Relaxed structures from a DFT study of these cases:
- HfCl4 adsorbed on a full inhibitor layer of phenol (bound by phenol + OH* → C6H5O* + H2O; 4.1 per nm²) on amorphous SiO2 with 4.1 OH per nm²
- the reaction [C6H5O]* + HfCl4 → Cl* + [C6H5O]HfCl3 at a full inhibitor layer of phenol (bound by phenol + OH* → C6H5O* + H2O; 4.1 per nm²) on amorphous SiO2 with 4.1 OH per nm²
- HfCl4 adsorbed on a full inhibitor layer of phenol (bound by phenol + OH* → C6H5O* + H2O; 4.1 per nm²), less one molecule per cell, on amorphous SiO2 with 4.1 OH per nm²
- the reaction O-H* + HfCl4 → O-HfCl3* + HCl at a full inhibitor layer of phenol (bound by phenol + OH* → C6H5O* + H2O; 4.1 per nm²), less one molecule per cell, on amorphous SiO2 with 4.1 OH per nm²
- the reaction [C6H5O]* + HfCl4 → Cl* + [C6H5O]HfCl3 at a full inhibitor layer of phenol (bound by phenol + OH* → C6H5O* + H2O; 4.1 per nm²), less one molecule per cell, on amorphous SiO2 with 4.1 OH per nm²

They can include metastable forms and reference structures, such as a clean host or a free molecule. Learned potentials proposed many of the starting structures, and made any amorphous part.

A slab (C30Cl4H32HfO60Si29), relaxed in r2SCAN+rVV10 with the first 34 atoms held:
156
Lattice="12.0481 0 0 -0.1842 12.0409 0 0 0 30" pbc="T T F"
H 6.495 8.504 6
H 1.397 2.37 6.221
H 5.891 4.253 6.189
H 11.44 11.547 6.235
O 0.269 11.591 6.618
O 0.771 2.226 6.933
O 8.161 3.645 7.092
H 10.633 4.226 7.212
Si 6.606 3.958 7.436
Si 6.571 8.685 7.449
Si 0.771 0.764 7.654
O 7.192 10.182 7.744
H 2.94 4.14 7.884
Si 9.444 3.98 8.027
O 5.941 2.668 8.148
O 7.549 7.546 8.092
O 5.076 8.57 8.086
O 2.237 0.405 8.21
O 6.488 5.182 8.481
O 9.145 0.083 8.704
O 11.695 0.874 8.784
O 9.067 5.368 8.81
O 3.884 10.753 8.875
O 9.703 2.679 8.951
Si 7.654 6.183 8.968
Si 7.948 10.878 9.001
Si 3.326 0.06 9.346
Si 10.2 1.178 9.301
Si 4.285 9.267 9.312
O 8.806 9.659 9.647
O 2.968 8.441 9.835
O 6.863 11.426 10.101
O 5.329 9.28 10.562
O 2.308 11.819 10.685
Si 3.007 4.306 9.324
O 3.007 5.9 9.46
O 4.47 1.167 9.662
Si 5.355 2.522 9.666
O 4.371 3.75 9.986
O 1.788 3.611 10.137
O 7.356 6.434 10.546
Si 2.831 7.025 10.576
O 6.511 2.649 10.814
O 10.304 1.081 10.908
Si 9.217 9.489 11.212
O 1.369 6.789 11.253
O 11.735 3.235 11.537
O 10.695 10.056 11.456
O 4.111 7.027 11.589
O 9.034 3.178 11.719
Si 1.3 3.318 11.654
Si 7.112 11.468 11.702
O 9.016 7.985 11.754
Si 10.437 2.358 11.911
Si 4.951 8.404 11.909
Si 7.599 2.468 12.002
Si 7.671 7.096 11.99
Si 2.01 0.322 12.128
O 7.847 0.876 12.123
O 8.236 10.406 12.088
O 2.02 1.959 12.203
O 0.287 11.948 12.312
O 6.392 7.983 12.49
O 1.662 4.593 12.626
Si 1.094 6.126 12.716
Si 11.414 10.706 12.748
O 5.862 11.115 12.663
O 3.923 9.246 12.828
O 7.94 6.042 13.185
O 0.331 9.502 13.224
O 11.628 6.096 13.324
O 2.71 11.616 13.269
O 10.65 1.884 13.426
O 7.201 2.889 13.528
O 1.833 7.206 13.692
Si 3.339 10.267 13.939
O 10.368 11.314 13.853
Si 1.087 8.544 14.281
Si 5.938 11.233 14.292
H 5.064 6.401 14.406
Si 10.284 0.753 14.517
O 6.199 0.751 14.612
H 2.69 3.605 14.565
H 5.159 3.925 14.644
Si 7.337 1.859 14.788
Si 8.126 6.264 14.8
Si 11.272 6.528 14.875
O 2.269 9.474 14.868
O 7.237 10.449 14.854
O 4.557 10.682 14.904
O 8.757 1.119 14.961
O 9.69 6.616 15.053
O -0.103 7.986 15.223
C 3.281 3.075 15.3
C 4.656 3.272 15.344
O 7.275 7.57 15.289
C 4.971 6.888 15.371
H 0.79 11.136 15.525
H 9.483 9.416 15.584
O 7.63 5.029 15.674
H 2.934 6.293 15.666
O 11.264 0.975 15.773
O -0.022 5.471 15.857
C 6.073 7.53 15.933
H 1.603 2.023 16.124
C 3.773 6.841 16.074
C 7.723 10.5 16.138
C 2.672 2.191 16.182
O 6.82 2.606 16.2
C 5.39 2.562 16.276
C 8.944 9.887 16.394
C 0.493 11.308 16.549
C 11.78 0.246 16.813
Cl 10.002 3.465 16.96
H 6.043 11.557 16.962
C 3.426 1.549 17.159
C 4.802 1.734 17.213
H 1.69 4.086 17.181
C 0.29 5.697 17.183
C 5.968 8.136 17.184
C 7.01 11.112 17.163
C 3.646 7.479 17.308
H 1.811 9.839 17.375
Hf 7.882 4.233 17.478
H 10.961 7.324 17.489
H 6.848 8.565 17.636
C 1.072 10.6 17.594
C 9.427 9.862 17.695
C 1.235 4.868 17.771
H 2.706 7.437 17.845
C 4.75 8.141 17.847
H 2.943 0.886 17.867
H 4.693 5.819 17.875
C 11.728 6.701 17.928
H 10.387 9.401 17.895
H 5.416 1.248 17.959
C 11.424 0.554 18.12
H 10.683 1.319 18.312
Cl 5.292 4.828 18.507
C 7.508 11.086 18.46
Cl 8.465 6.197 18.615
C 8.711 10.449 18.733
H 4.677 8.617 18.818
C 0.721 10.893 18.907
C 1.578 5.047 19.103
C 11.838 11.895 19.161
Cl 7.512 2.674 19.277
C 0.038 6.88 19.258
H 6.949 11.563 19.255
H 2.311 4.388 19.552
H 1.177 10.349 19.726
H 9.101 10.428 19.742
H 11.596 7.657 19.833
C 0.988 6.059 19.853
H 11.744 0.094 20.18
H 1.255 6.196 20.894

A slab (C30Cl3H31HfO60Si29), relaxed in r2SCAN+rVV10 with the first 34 atoms held:
154
Lattice="12.0481 0 0 -0.1842 12.0409 0 0 0 30" pbc="T T F"
H 6.495 8.504 6
H 1.397 2.37 6.221
H 5.891 4.253 6.189
H 11.44 11.547 6.235
O 0.269 11.591 6.618
O 0.771 2.226 6.933
O 8.161 3.645 7.092
H 10.633 4.226 7.212
Si 6.606 3.958 7.436
Si 6.571 8.685 7.449
Si 0.771 0.764 7.654
O 7.192 10.182 7.744
H 2.94 4.14 7.884
Si 9.444 3.98 8.027
O 5.941 2.668 8.148
O 7.549 7.546 8.092
O 5.076 8.57 8.086
O 2.237 0.405 8.21
O 6.488 5.182 8.481
O 9.145 0.083 8.704
O 11.695 0.874 8.784
O 9.067 5.368 8.81
O 3.884 10.753 8.875
O 9.703 2.679 8.951
Si 7.654 6.183 8.968
Si 7.948 10.878 9.001
Si 3.326 0.06 9.346
Si 10.2 1.178 9.301
Si 4.285 9.267 9.312
O 8.806 9.659 9.647
O 2.968 8.441 9.835
O 6.863 11.426 10.101
O 5.329 9.28 10.562
O 2.308 11.819 10.685
Si 3.017 4.305 9.324
O 3.031 5.901 9.44
O 4.468 1.166 9.661
Si 5.357 2.518 9.663
O 4.381 3.751 9.988
O 1.807 3.608 10.147
O 7.325 6.437 10.526
Si 2.841 7.016 10.563
O 6.517 2.633 10.805
O 10.315 1.097 10.911
O 1.377 6.75 11.224
Si 9.209 9.485 11.217
O 11.735 3.265 11.517
O 10.678 10.05 11.521
O 4.117 7.025 11.579
O 9.024 3.187 11.737
Si 1.302 3.318 11.659
O 9.013 7.972 11.726
Si 7.11 11.478 11.705
Si 10.44 2.385 11.902
Si 4.962 8.392 11.911
Si 7.59 2.469 12.005
Si 7.67 7.083 11.959
Si 2.003 0.297 12.135
O 7.867 0.88 12.132
O 8.212 10.392 12.089
O 1.982 1.935 12.211
O 0.302 11.872 12.366
O 6.405 7.967 12.488
O 1.685 4.58 12.639
Si 1.127 6.121 12.706
O 5.861 11.162 12.681
Si 11.368 10.691 12.835
O 3.963 9.243 12.851
O 7.964 5.967 13.088
O 11.672 6.09 13.333
O 2.731 11.607 13.263
O 10.682 1.93 13.42
O 0.172 9.45 13.425
O 7.126 2.9 13.511
O 1.873 7.236 13.629
Si 3.359 10.265 13.948
O 10.323 11.388 13.894
H 5.476 5.504 14.242
Si 1.111 8.493 14.339
Si 5.954 11.238 14.314
Si 10.284 0.843 14.538
O 6.267 0.742 14.685
Si 8.23 6.225 14.68
Si 7.316 1.936 14.813
O 9.683 6.922 14.823
O 7.223 10.389 14.847
Si 11.23 6.511 14.863
O 2.281 9.472 14.865
O 4.559 10.717 14.919
O 8.781 1.283 15.008
H 4.435 2.934 14.956
H 3.196 5.094 15.121
C 5.094 6.088 15.074
O 7.169 7.321 15.247
O 0.074 7.788 15.37
O 8.137 4.87 15.537
H 9.497 9.378 15.499
H 0.608 11.049 15.457
C 3.812 5.867 15.566
C 5.888 7.074 15.664
O 11.272 1.08 15.797
H 2.268 2.028 15.766
O 11.49 5.248 15.845
C 4.364 2.429 15.912
C 7.717 10.378 16.131
O 6.747 2.723 16.189
C 8.961 9.797 16.339
C 3.16 1.919 16.372
C 0.37 11.252 16.49
C 3.315 6.625 16.617
C 5.496 2.237 16.68
C 5.395 7.842 16.715
C 11.782 0.287 16.795
H 0.638 3.209 16.823
H 2.324 6.431 17.01
H 6.005 11.318 17.04
C -0.028 5.214 17.117
C 4.109 7.617 17.18
H 6.041 8.58 17.17
C 6.993 10.9 17.197
H 1.555 9.647 17.266
Hf 7.648 4.517 17.413
C 0.609 4.045 17.51
C 0.908 10.48 17.512
C 3.102 1.263 17.597
C 9.474 9.738 17.626
H 11.408 7.194 17.685
H 10.445 9.287 17.787
C 5.472 1.586 17.896
H 2.161 0.876 17.96
C 11.928 6.296 17.986
H 3.736 8.204 18.012
C 11.534 0.629 18.118
H 10.924 1.493 18.335
Cl 8.609 6.467 18.257
C 4.252 1.107 18.359
H 6.386 1.467 18.463
Cl 8.924 2.923 18.537
Cl 5.591 4.792 18.476
C 7.524 10.839 18.481
C 8.764 10.257 18.702
C 1.191 3.974 18.769
C 0.639 10.792 18.84
H 1.704 3.068 19.065
C -0.155 11.895 19.135
C 0.461 6.21 19.244
H 4.204 0.601 19.316
H 6.953 11.239 19.311
C 1.128 5.057 19.638
H 1.062 10.191 19.636
H 9.175 10.204 19.702
H 0.384 7.055 19.919
H 11.877 0.123 20.166
H 1.59 4.998 20.615

A slab (C30H32O60Si29), relaxed in r2SCAN+rVV10 with the first 34 atoms held:
151
Lattice="12.0481 0 0 -0.1842 12.0409 0 0 0 27.5" pbc="T T F"
H 6.495 8.504 6
H 1.397 2.37 6.221
H 5.891 4.253 6.189
H 11.44 11.547 6.235
O 0.269 11.591 6.618
O 0.771 2.226 6.933
O 8.161 3.645 7.092
H 10.633 4.226 7.212
Si 6.606 3.958 7.436
Si 6.571 8.685 7.449
Si 0.771 0.764 7.654
O 7.192 10.182 7.743
H 2.94 4.14 7.884
Si 9.444 3.98 8.027
O 5.941 2.668 8.148
O 7.549 7.546 8.092
O 5.076 8.57 8.086
O 2.237 0.405 8.21
O 6.488 5.182 8.481
O 9.145 0.083 8.704
O 11.695 0.874 8.784
O 9.067 5.368 8.81
O 3.884 10.753 8.875
O 9.703 2.679 8.951
Si 7.654 6.183 8.968
Si 7.948 10.878 9
Si 3.326 0.06 9.347
Si 10.2 1.178 9.301
Si 4.285 9.267 9.312
O 8.806 9.659 9.647
O 2.968 8.441 9.835
O 6.863 11.426 10.101
O 5.329 9.28 10.562
O 2.308 11.819 10.685
Si 3.018 4.298 9.328
O 3.03 5.892 9.459
O 4.475 1.161 9.662
Si 5.363 2.513 9.66
O 4.381 3.74 9.995
O 1.8 3.596 10.14
O 7.316 6.462 10.522
Si 2.855 7.021 10.572
O 6.556 2.634 10.768
O 10.337 1.091 10.903
Si 9.2 9.482 11.218
O 1.406 6.771 11.263
O 10.674 10.042 11.494
O 11.748 3.254 11.566
O 4.132 7.033 11.585
Si 1.321 3.308 11.663
O 9.021 7.968 11.73
Si 7.106 11.477 11.713
Si 10.478 2.333 11.93
O 9.057 3.169 11.85
Si 4.968 8.402 11.922
O 7.955 0.86 12.035
Si 7.596 2.424 11.987
Si 7.666 7.101 11.961
Si 2.012 0.292 12.139
O 8.171 10.352 12.095
O 1.996 1.928 12.21
O 0.315 11.849 12.341
O 6.409 7.98 12.515
O 1.729 4.57 12.628
Si 1.185 6.111 12.735
Si 11.419 10.636 12.799
O 5.873 11.319 12.75
O 3.98 9.261 12.862
O 7.962 5.97 13.057
O 0.248 9.383 13.322
O 2.743 11.607 13.259
O 10.728 1.822 13.428
O 11.729 6.066 13.351
O 7.029 2.782 13.462
H 9.249 3.913 13.703
O 1.924 7.198 13.697
O 10.382 11.275 13.887
Si 3.351 10.273 13.962
H 5.729 4.805 14.071
Si 1.135 8.485 14.339
Si 5.914 11.334 14.396
Si 10.226 0.715 14.498
H 3.318 4.548 14.509
O 9.122 4.247 14.601
Si 8.516 5.754 14.568
O 8.68 1.053 14.796
Si 7.308 1.92 14.832
O 6.141 0.805 14.939
Si 11.311 6.472 14.888
O 9.735 6.775 14.908
O 2.274 9.482 14.885
O 7.177 10.44 14.865
O 4.539 10.711 14.946
C 5.285 5.252 14.951
C 3.929 5.105 15.209
H 0.734 2.69 15.264
O 0.063 7.825 15.363
H 9.425 9.338 15.354
O 7.423 6.086 15.701
C 1.129 1.823 15.782
H 3.161 2.51 15.803
O 10.962 0.912 15.925
O 11.75 5.24 15.851
C 6.075 5.951 15.858
C 2.479 1.721 16.099
O 7.17 2.906 16.1
C 7.566 10.052 16.124
C 0.266 0.803 16.171
C 8.817 9.457 16.239
C 3.356 5.656 16.35
H 2.3 5.516 16.548
C 2.96 0.621 16.801
H 10.062 3.538 16.863
C 0.548 11.734 16.866
H 4.013 0.557 17.043
C 5.513 6.533 16.989
C 11.384 5.189 17.188
C 4.153 6.38 17.231
C 6.754 10.216 17.242
H 5.779 10.68 17.152
H -0.154 10.962 17.157
C 1.9 11.651 17.179
C 6.885 2.478 17.379
H 8.613 1.208 17.532
H 5.114 3.677 17.466
C 9.249 9.002 17.477
C 10.473 4.221 17.596
H 10.215 8.515 17.556
H 6.156 7.081 17.666
H 2.272 10.782 17.709
H 0.599 6.827 17.757
C 7.729 1.587 18.033
C 5.752 2.986 18.003
C 11.937 6.084 18.099
H 3.719 6.821 18.121
C 7.204 9.764 18.477
C 8.445 9.152 18.602
C 10.101 4.167 18.933
C 7.424 1.198 19.332
C 5.464 2.591 19.303
H 9.38 3.424 19.25
H 6.569 9.893 19.347
C 11.556 6.014 19.434
H 8.783 8.788 19.565
H 8.075 0.496 19.839
H 4.58 2.983 19.791
C 10.637 5.061 19.853
C 6.296 1.699 19.972
H -0.064 6.71 20.145
H 10.339 5.014 20.893
H 6.064 1.394 20.985

A slab (C30Cl4H32HfO60Si29), relaxed in r2SCAN+rVV10 with the first 34 atoms held:
156
Lattice="12.0481 0 0 -0.1842 12.0409 0 0 0 30" pbc="T T F"
H 6.495 8.504 6
H 1.397 2.37 6.221
H 5.891 4.253 6.189
H 11.44 11.547 6.236
O 0.269 11.591 6.618
O 0.771 2.226 6.933
O 8.161 3.645 7.092
H 10.633 4.226 7.212
Si 6.606 3.958 7.436
Si 6.571 8.685 7.449
Si 0.771 0.764 7.654
O 7.192 10.182 7.744
H 2.94 4.14 7.884
Si 9.444 3.98 8.027
O 5.941 2.668 8.148
O 7.549 7.546 8.092
O 5.076 8.57 8.086
O 2.237 0.405 8.21
O 6.488 5.182 8.481
O 9.145 0.083 8.704
O 11.695 0.874 8.784
O 9.067 5.368 8.81
O 3.884 10.753 8.875
O 9.703 2.679 8.951
Si 7.654 6.183 8.968
Si 7.948 10.878 9.001
Si 3.326 0.06 9.346
Si 10.2 1.178 9.301
Si 4.285 9.267 9.312
O 8.806 9.659 9.647
O 2.968 8.441 9.835
O 6.863 11.426 10.101
O 5.329 9.28 10.562
O 2.308 11.819 10.685
Si 3.024 4.301 9.327
O 3.051 5.896 9.449
O 4.476 1.16 9.662
Si 5.364 2.511 9.66
O 4.383 3.737 9.997
O 1.804 3.614 10.147
O 7.32 6.46 10.524
Si 2.861 7.018 10.565
O 6.561 2.632 10.763
O 10.339 1.088 10.903
O 1.405 6.754 11.241
Si 9.197 9.485 11.219
O 10.668 10.053 11.493
O 11.754 3.252 11.568
O 4.129 7.036 11.588
Si 1.326 3.314 11.667
O 9.021 7.969 11.736
Si 7.104 11.481 11.713
O 9.063 3.169 11.841
Si 10.483 2.33 11.929
Si 4.968 8.404 11.925
O 7.953 0.864 12.042
Si 7.6 2.429 11.983
Si 7.666 7.1 11.964
Si 2.016 0.295 12.139
O 8.164 10.352 12.095
O 2.003 1.932 12.208
O 0.317 11.857 12.348
O 6.409 7.979 12.515
O 1.725 4.574 12.643
Si 1.183 6.118 12.721
O 5.866 11.328 12.745
Si 11.409 10.65 12.801
O 3.986 9.263 12.87
O 7.959 5.97 13.064
O 11.723 6.076 13.341
O 0.229 9.395 13.33
O 2.755 11.612 13.252
O 10.726 1.825 13.43
O 7.038 2.803 13.456
H 9.286 3.884 13.664
O 1.91 7.225 13.666
O 10.367 11.285 13.884
Si 3.36 10.282 13.966
Si 1.134 8.505 14.333
Si 5.913 11.357 14.391
Si 10.223 0.722 14.507
H 5.58 4.536 14.495
O 9.193 4.227 14.563
Si 8.538 5.71 14.554
O 8.681 1.072 14.811
Si 7.31 1.939 14.827
O 6.132 0.833 14.922
H 3.148 4.817 14.904
Si 11.321 6.486 14.881
O 9.745 6.748 14.917
O 2.268 9.504 14.881
O 7.191 10.484 14.857
O 4.548 10.722 14.949
H 0.864 2.4 14.972
C 5.216 5.303 15.167
H 9.33 9.183 15.314
C 3.858 5.468 15.403
O 0.07 7.826 15.359
C 1.198 1.616 15.64
H 3.27 2.162 15.559
O 7.467 5.953 15.719
C 6.117 6.129 15.831
O 10.972 0.899 15.928
C 2.538 1.485 15.986
O 7.155 2.942 16.076
C 7.63 10.184 16.123
C 0.267 0.741 16.192
Cl 11.896 5.004 16.159
C 8.809 9.455 16.22
C 3.407 6.457 16.269
H 2.347 6.577 16.447
C 5.681 7.134 16.684
C 2.942 0.5 16.879
C 4.318 7.299 16.895
H 3.986 0.414 17.15
C 0.474 11.78 17.072
H 6.414 7.76 17.179
H 6.017 11.138 17.195
C 6.932 10.559 17.268
C 6.962 2.529 17.38
H 4.914 3.158 17.376
C 1.816 11.668 17.414
H 10.187 8.483 17.537
C 9.275 9.067 17.468
H 11.772 11.114 17.483
H 8.983 1.848 17.62
H 3.969 8.088 17.551
C 5.714 2.718 17.96
H 9.19 4.858 18.036
C 8.019 1.986 18.099
H 2.126 10.889 18.101
H 6.773 5.25 18.422
C 7.413 10.168 18.512
Cl 1.179 7.946 18.61
C 8.577 9.416 18.62
Cl 2.029 4.041 18.715
C 8.845 5.358 18.933
C 7.493 5.581 19.157
C 5.525 2.355 19.288
C 7.816 1.63 19.427
H 6.866 10.456 19.402
Hf 0.898 5.865 19.621
H 8.932 9.093 19.591
H 4.554 2.503 19.744
O 11.092 5.574 19.676
C 9.763 5.783 19.885
H 8.636 1.205 19.992
C 6.574 1.813 20.024
C 7.063 6.221 20.314
H 6.006 6.39 20.478
H 6.424 1.54 21.061
C 9.35 6.42 21.051
C 7.994 6.637 21.259
Cl 1.596 6.1 21.818
H 10.092 6.732 21.778
H 7.668 7.133 22.166

A slab (C24ClH27O59Si29), relaxed in r2SCAN+rVV10 with the first 34 atoms held:
140
Lattice="12.0481 0 0 -0.1842 12.0409 0 0 0 30" pbc="T T F"
H 6.495 8.504 6
H 1.397 2.37 6.221
H 5.891 4.253 6.189
H 11.44 11.547 6.235
O 0.269 11.591 6.618
O 0.771 2.226 6.933
O 8.161 3.645 7.092
H 10.633 4.226 7.212
Si 6.606 3.958 7.436
Si 6.571 8.685 7.449
Si 0.771 0.764 7.654
O 7.192 10.182 7.744
H 2.94 4.14 7.884
Si 9.444 3.98 8.027
O 5.941 2.668 8.148
O 7.549 7.546 8.092
O 5.076 8.57 8.086
O 2.237 0.405 8.21
O 6.488 5.182 8.481
O 9.145 0.083 8.704
O 11.695 0.874 8.784
O 9.067 5.368 8.81
O 3.884 10.753 8.875
O 9.703 2.679 8.951
Si 7.654 6.183 8.968
Si 7.948 10.878 9.001
Si 3.326 0.06 9.346
Si 10.2 1.178 9.301
Si 4.285 9.267 9.312
O 8.806 9.659 9.647
O 2.968 8.441 9.835
O 6.863 11.426 10.101
O 5.329 9.28 10.562
O 2.308 11.819 10.685
Si 3.023 4.3 9.327
O 3.049 5.895 9.45
O 4.475 1.16 9.662
Si 5.363 2.511 9.659
O 4.383 3.737 9.997
O 1.804 3.612 10.148
O 7.321 6.457 10.525
Si 2.863 7.018 10.566
O 6.561 2.627 10.76
O 10.34 1.091 10.903
O 1.411 6.758 11.247
Si 9.198 9.482 11.219
O 10.671 10.042 11.501
O 11.749 3.257 11.566
O 4.133 7.035 11.585
Si 1.322 3.313 11.667
O 9.021 7.967 11.733
Si 7.105 11.479 11.712
O 9.058 3.169 11.843
Si 10.48 2.334 11.928
Si 4.969 8.403 11.924
O 7.956 0.861 12.042
Si 7.596 2.424 11.983
Si 7.667 7.099 11.965
Si 2.012 0.289 12.139
O 8.165 10.35 12.094
O 1.991 1.927 12.208
O 0.318 11.84 12.352
O 6.41 7.98 12.514
O 1.726 4.571 12.642
Si 1.187 6.117 12.724
O 5.866 11.329 12.744
Si 11.406 10.637 12.812
O 3.986 9.26 12.871
O 7.96 5.977 13.072
O 11.724 6.089 13.332
O 2.753 11.606 13.251
O 10.728 1.826 13.427
O 0.214 9.381 13.36
O 7.024 2.796 13.451
H 9.244 3.894 13.656
O 1.921 7.214 13.678
O 10.361 11.287 13.884
Si 3.357 10.276 13.967
H 5.574 4.728 14.348
Si 1.136 8.488 14.35
Si 5.911 11.353 14.39
Si 10.222 0.726 14.504
O 9.162 4.223 14.56
Si 8.534 5.719 14.567
O 8.682 1.083 14.814
Si 7.305 1.945 14.829
O 6.141 0.824 14.933
H 0.867 2.371 14.903
H 3.159 4.852 14.883
Si 11.333 6.457 14.888
O 9.758 6.736 14.927
O 2.27 9.495 14.886
O 7.18 10.462 14.851
O 4.543 10.724 14.949
C 5.22 5.355 15.158
H 9.36 9.225 15.31
O 0.089 7.793 15.384
H 3.273 2.17 15.501
C 3.867 5.428 15.468
C 1.203 1.615 15.6
O 7.472 6.005 15.73
O 10.979 0.898 15.922
C 6.126 6.077 15.928
C 2.544 1.505 15.952
O 7.13 2.965 16.061
Cl 11.907 4.941 16.109
C 7.631 10.182 16.116
C 0.275 0.758 16.184
C 8.837 9.498 16.216
C 3.42 6.224 16.517
H 2.364 6.268 16.753
C 2.953 0.554 16.879
C 5.693 6.89 16.97
C 0.489 11.83 17.098
H 3.998 0.485 17.154
H 5.983 11.075 17.181
C 4.337 6.961 17.257
C 6.924 10.543 17.259
C 6.97 2.607 17.382
C 1.832 11.736 17.443
H 8.896 1.671 17.535
H 5.031 3.51 17.473
H 6.427 7.448 17.538
H 10.27 8.621 17.535
C 9.334 9.165 17.467
H 11.788 11.179 17.532
C 5.793 2.97 18.024
C 7.982 1.933 18.055
H 3.998 7.594 18.069
H 2.146 10.984 18.157
C 7.436 10.208 18.507
C 8.638 9.518 18.618
C 7.797 1.606 19.393
C 5.624 2.636 19.361
H 6.887 10.495 19.395
H 9.026 9.255 19.594
H 8.581 1.075 19.92
H 4.707 2.914 19.866
C 6.622 1.952 20.049
H 6.485 1.696 21.092

A molecule (C6Cl3H5HfO), relaxed in r2SCAN+rVV10:
16
C6Cl3H5HfO
O 1.398 -0.249 -0.138
C 0.071 -0.009 0.022
C -0.387 0.534 1.217
C -1.745 0.776 1.371
C -2.635 0.479 0.346
C -2.162 -0.063 -0.843
C -0.807 -0.311 -1.013
H 0.321 0.76 2.005
H -2.107 1.199 2.3
H -3.693 0.67 0.473
H -2.85 -0.296 -1.646
H -0.419 -0.731 -1.933
Hf 3.22 -0.589 -0.449
Cl 4.453 1.192 0.377
Cl 3.797 -2.549 0.644
Cl 3.544 -0.814 -2.734
